Tl2CrPu3O12 (space group C2/m) | r²SCAN | E_hull: 188 meV atom⁻¹ | cohesive energy per atom: 5.07 eV/atom | ρ: 7.57 g/cc | formation energy with SOC: -2.280 eV/atom
RbLiBi2Mo4O16 (space group C2/c) | HSE | calculated minimum direct band gap: 3.97 eV | calculated E_gap with SO coupling: 3.67 eV | calculated smallest direct gap including spin–orbit coupling (SOC): 3.67 eV
Ca₃Ag₉Ga₂ (space group Immm) | r²SCAN | CIELAB lightness L*: 90 | a* value: 0.00 | colour coordinate b*: 2 | chroma (C*ab): 2
BaAu₆Sn₂ (space group P4/mmm) | r²SCAN | Sn 5p orbital occupancy per atom: 3.2 | Sn 5p-band center vs. EF (occupied states): -3.32 eV
La₃Cu₄Al₄ (space group I4̄3m) | r²SCAN | mean Bader basin volume V_Bader of La: 24.5 Å³ | mean Bader basin volume V_Bader of Cu: 26.0 Å³ | mean Bader basin volume V_Bader of Al: 12.5 Å³
Y₆PtSn₂ (space group P6̄2m) | r²SCAN | plasma energy: 2.33 eV | Fermi velocity vF (rms): 3.30 ×10⁵ m/s | resistivity–mean free path product (ρλ): 32.2 ×10⁻¹⁶ Ω m² | lowest Drude plasma frequency: 1.28 eV | maximum Drude plasma frequency: 3.61 eV | ρ0λ along the best axis: 14.3 ×10⁻¹⁶ Ω m²
KAsH (space group C2/m) | r²SCAN | H 1s orbital occupancy per atom: 0.9 | hydrogen 1s band centre (filled states only, valence band top at zero): -6.23 eV
Rb₂Mg₃HgF₁₂ (space group R3̄m) | r²SCAN | net magnetic moment μ: 0.1 μ_B/atom